At the AM05 level, HfNiSi3 (space group P2/m) (remark: doubtful: it includes the strain energy of another functional's geometry) shows a formation energy of -0.65 eV per atom.